{"formula": "amorphous In-Ga-Zn-O (In:Ga:Zn = 3:2:1)", "case": "O atom (bonded to 1 In and 2 Ga; 2.58 Å from the defect) at interstitial H (charge -1; as H on metal; nearest metals In at 1.8 Å, In at 1.9 Å, Ga at 2.9 Å, Ga at 3.0 Å and Ga at 3.1 Å)", "xc": "HSE06 on r2SCAN geometries", "remark": "such values missed their lab check; a learned potential made the glass; usually not the lowest form at this charge; includes a lasting rearrangement of the glass", "oxygen-17 quadrupolar coupling C_Q [MHz]": 6.32}
{"formula": "zinc-blende Si0.5Ge0.5", "case": "niobium-on-silicon substitution, an ordered alloy, charge -1, spin 1, about Td symmetry, nucleus: Nb with 4 Ge at 2.53 Å, part of the defect and with the most spin", "xc": "DD-PBE0 on HSE06 geometries", "remark": "not checked against measurements", "nuclear quadrupole coupling constant for niobium-93 [MHz]": 0.00}
{"formula": "the aqueous cleavage of the Si-O bond of Si-OH at a corner of the cage Si4O6, whose other corners bear H (a cluster model of SiO2) by water", "case": "3 further explicit waters, in pure water, associative path", "xc": "PBE0-D3(BJ)/SMD//B3LYP-D4", "remark": "this method missed its lab check; the change with temperature is unreliable", "per-bond log10 TST rate (rate in s⁻¹) in water alone at T = 80 °C": 5.0, "per-bond log10 TST rate (rate in s⁻¹) in water alone at T = 160 °C": 4.8}
{"formula": "β-Si3N4(0001) with 6.0 F and 6.0 NH per nm²", "case": "intact adsorbed Hf(OMe)4, coverage 0.67 per nm²", "xc": "r2SCAN on r2SCAN+rVV10 geometries", "remark": "at best metastable, as a reacted form is lower", "ΔE_vac (adsorbate-covered minus adsorbate-free surface) [eV]": -0.50}
{"formula": "aqueous hydrolysis of the Si–H bond of Si(OSiH3)(SiH3)2–H with the help of H3PO4 (Si native oxide model cluster)", "case": "3 further explicit waters, etchant at 1 mol/L, associative path", "xc": "ωB97M-V/SMD//B3LYP-D4", "remark": "this method missed its lab check", "maximum Gibbs energy rise from the reactants or any minimum to a later transition state at 25 °C [kJ/mol]": 104.2, "log10 of the Eyring rate constant per bond (s⁻¹) at 25 °C and 1 M etchant": -5.5, "Eyring log(k2/M⁻¹ s⁻¹) per bond at 25 °C and infinite dilution": -5.5}
{"formula": "bare Mo(110)", "case": "band of the antisymmetric deformation of CH3 bonded to three Mo (mixed with the umbrella of CH3 bonded to three Mo; the lower in wavenumber of 2 such; one mode per cell) at the reacting site after the step GaMe3 → GaMe2* + Me*, 1.1 nm² cell", "xc": "r2SCAN+rVV10", "remark": "the product may have lower forms", "relative weight of the specified vibration in the band [%]": 67}
{"formula": "h-boron nitride", "case": "boron antisite on the nitrogen site adjacent to a carbon-on-nitrogen substitution, at the measured lattice, charge 0, spin 1/2, about C1 symmetry, nucleus: C with 4 B at 1.50 to 1.87 Å, part of the defect, 1.87 Å from the atom with the most spin", "xc": "r2SCAN on HSE06 geometries", "remark": "in a test radical the isotropic part was over 25% off the all-electron value", "¹³C Fermi contact term a [MHz]": 18.0, "¹³C anisotropic hyperfine parameter b (A∥ = a + 2b) [MHz]": 9.52}
{"formula": "single oxygen vacancy near the interface between (100)-oriented orthorhombic Hf0.5Zr0.5O2 and the amorphous SiO2 beneath it", "case": "5.0 Å into the amorphous SiO2 from interface 1, total charge 0, reaction: Si-Si + HF → Si-F + H-Si", "xc": "HSE06 + transition-state theory with a kT/h prefactor", "remark": "one path at one site in one model; may include a change elsewhere in the stack; not checked against measurements", "lg(kf/s⁻¹), ZPE-corrected, at 125 °C": -3.4, "lg(kf/s⁻¹), ZPE-corrected, at 400 °C": 3.5, "zero-point-corrected log10 of the reverse reaction rate in s⁻¹ at 125 °C": -23.5, "zero-point-corrected log10 of the reverse reaction rate in s⁻¹ at 400 °C": -8.4}
{"formula": "am-Ga2O3", "case": "O atom (bonded to 4 Ga; 2.78 Å from the defect) at an O vacancy holding one H (charge -1; as H on metal; the missing O was bonded to 3 Ga; nearest metals Ga at 1.4 Å, Ga at 1.5 Å, Ga at 2.6 Å, Ga at 2.8 Å and Ga at 3.4 Å)", "xc": "r2SCAN", "remark": "such values missed their lab check; a learned potential made the glass; the structure isn't a minimum in HSE06; metals trap two of the electrons", "oxygen-17 quadrupolar coupling C_Q [MHz]": -2.03, "asymmetry parameter η of the electric field gradient tensor": 0.67}
{"formula": "In-Ga-O in the amorphous phase (In:Ga at. ratio 1:1)", "case": "Ga atom (bonded to 4 O; 2.35 Å from the defect) at an O vacancy (charge +2; the missing O was bonded to 1 In and 2 Ga; nearest metals Ga at 2.1 Å, In at 2.3 Å, Ga at 2.4 Å, Ga at 3.0 Å and In at 3.5 Å)", "xc": "r2SCAN", "remark": "not checked against measurements; a learned potential made the glass; without the cell's charged background, about 0.2 eV higher per unit of positive charge; with the core hole its sign may differ", "initial-state Ga 1s core-level shift (CLS) from the mean Ga binding energy in the defect-free film [eV]": 0.20, "initial-state gallium 1s core-electron binding energy minus that of the same atom without the defect [eV]": 0.30}
{"formula": "amorphous In-Ga-Zn oxide (In:Ga:Zn = 1:3:6)", "case": "Ga atom (bonded to 4 O; 3.67 Å from the defect) at an O vacancy (charge 0; the missing O was bonded to 2 Ga and 2 Zn; nearest metals Ga at 1.5 Å, Zn at 1.6 Å, Zn at 2.3 Å, Ga at 2.7 Å and Ga at 3.5 Å)", "xc": "LAK on r2SCAN geometries", "remark": "such values missed their lab check; a learned potential made the glass; the sign means little, as η is near 1", "C_Q(⁷¹Ga) [MHz]": -16.4}
{"formula": "short-circuited TiN(111)/Pca2_1-ZrO2(001)/TiN(111) heterostructure with each electrode terminated by its Ti plane", "case": "8 cation planes thick, rock-salt TiN strained to fit the film, abrupt single-domain model, polarization counted from cubic fluorite, with 1/2 O removed and 1/2 N added for each outermost cation at its top interface, polarized away from the top interface", "xc": "HSE06 band edges on the r2SCAN+rVV10 line-up", "remark": "this method missed its lab check; a band edge is near the Fermi level in r2SCAN+rVV10, so carriers may spill into the film; electrons in the film probably pin an interface's barrier", "electron Schottky barrier height with polarization pointing away from the interface [eV]": 1.37, "electron SBH at the interface on the head side of the polarization vector [eV]": 0.65, "p-type SBH (polarization away from the interface) [eV]": 4.19, "EF − EV at the interface that the polarisation points towards [eV]": 4.92}
{"formula": "rhombohedral aluminium trifluoride", "case": "selenium-on-fluorine substitution", "xc": "HSE06", "remark": "the carriers may be the host's own; a charge may not be stable; the host's gap may be too narrow; not checked against measurements", "(3+/4+) CTL above the VBM [eV]": 1.16, "(3+/4+) CTL below the CBM [eV]": 9.39}
{"formula": "short-circuited TiN(111)/Pca2_1-HfO2(001)/TiN(111) heterostructure with each electrode terminated by its Ti plane", "case": "8 cation planes thick, rock-salt TiN strained to fit the film, abrupt single-domain model, polarization counted from cubic fluorite, polarized from bottom to top, with one O moved from the film's outermost layer into the electrode at the bottom interface, one per 79 Å², neutral cell", "xc": "PBEsol with a finer k-mesh on r2SCAN+rVV10 geometries", "remark": "the same calculation in r2SCAN+rVV10 missed its lab check; an electrode reconstructed; the defect may be spread over several sites; includes a slide or shear of the stack", "energy change on moving that oxygen atom into the electrode [eV]": 0.67}
{"formula": "Ni(CH3)Cl* on Ni(111)", "xc": "rev-vdW-DF2", "intra-adsorbate Ni–Cl bond length [angstrom]": 2.17}
{"formula": "(111) facet of In2O3 in the bixbyite structure, hydroxylated to 3.4 bridging OH per nm²", "case": "Si atom (in Cl5Si2; bonded to 3 Cl and Si) of the adsorbed product of the step O-H* + Si2Cl6 → O-Si(SiCl3)Cl2* + HCl (SiCl3 = trichlorosilyl), coverage 0.56 per nm²", "xc": "HSE06 ΔSCF on r2SCAN+rVV10 geometries", "remark": "its lab check passed, but had no case like this; the product may have lower forms", "Si 2p3/2 binding energy (referenced to the vacuum level of the adsorbate-free surface, calibrated to one measured line) [eV]": 106.98}
{"formula": "wet-etch step in which aqueous F⁻ breaks the Si-H bond on silicon (modeled as the cluster SiH(SiH3)2-H)", "case": "no further explicit waters, etchant at 1 mol/L, associative path", "xc": "PBE0-D3(BJ)/SMD//B3LYP-D4", "remark": "this method missed its lab check; no saddle was found, so a constrained structure stands in for it; with so few waters the separated reactants lie too high, so the etchant seems too reactive", "ΔG‡(TS1) vs. separated reactants (Si–F formation, 25 °C) [kJ/mol]": 7.6}
{"formula": "vapor-phase GeH2 insertion into a bond of SiH2I2 producing GeH2ISiH2I", "xc": "ωB97X-D3(BJ)", "Si–I distance in the product (broken bond) [angstrom]": 3.84, "residual Si···I Mayer bond order in the product after cleavage of that bond": 0.04, "newly formed Si–Ge bond distance in the product [angstrom]": 2.35, "Si–Ge Mayer bond order in the product (new bond)": 0.93, "newly formed Ge–I bond distance in the product [angstrom]": 2.50, "Ge–I Mayer bond order in the product (new bond)": 1.02}
{"formula": "h-BN-like bulk AlN (layers kept flat) with 4.17% cation-site Si and 4.17% anion-site C substitution", "case": "stress-free, one quasi-random Al46Si2C2N46 cell", "xc": "r2SCAN+rVV10", "remark": "not checked against measurements", "unit-cell edge length a [angstrom]": 3.284, "lattice parameter c [angstrom]": 4.154}
{"formula": "gallium(III) antimonide", "case": "nitrogen-on-antimony substitution, neutral, 1e20 defects/cm³, 300 K, relaxation-time approximation", "xc": "r2SCAN + T-matrix and Boltzmann transport", "remark": "this method missed its lab check", "phonon frequency f_50 at 50% of the accumulated κph [THz]": 1.0, "MFP at the 50% point of the phonon thermal conductivity accumulation function [nm]": 570}
{"formula": "the reaction CH3OH* → CH3* + OH* on Ir(211) precovered with 1.8 CH2CHCH2 per nm²", "case": "1.09 nm² cell", "xc": "optB88-vdW//rev-vdW-DF2", "remark": "not checked against measurements", "ΔrE for separately adsorbed species [eV]": -1.03}
{"formula": "H_i near the a-Al2O3/a-In3GaZn2O8 interface", "case": "6.8 Å into the amorphous In3GaZn2O8 from interface 2, bonded to 1 O at charge +1, bonded to 1 In + 1 Zn at charge -1, Fermi level at the VBM of amorphous In3GaZn2O8, against H2 molecules", "xc": "HSE06", "remark": "one site in one model; its depth differs with its charge; not checked against measurements", "formation energy of the -1 charge state [eV]": 3.45}
{"formula": "monoclinic HfO2(-111) fluorinated to 18.3 F atoms/nm²", "case": "C atom (bonded to H and 2 C; one of 3 alike) of intact adsorbed MgCp2, coverage 0.76 per nm²", "xc": "r2SCAN ΔSCF on r2SCAN+rVV10 geometries", "remark": "not checked against measurements; the surface is metastable, as it has a lower form; partly dissociated, with a bond stretched by over 18%; a bond of the surface opens", "initial-state part of the C 1s binding-energy shift relative to C bonded to H, 2 C and Mg in gas-phase MgCp2 [eV]": 2.24}
{"formula": "gas-phase addition MoOCl4 + SiH3N(CH3)2 → Mo(N(CH3)2)(SiH3O)Cl4", "xc": "PW6B95-D3(BJ)//ωB97X-D3(BJ) (ωB97X-V for some structures)", "remark": "not checked against measurements", "298 K reaction enthalpy [kJ/mol]": -51.3}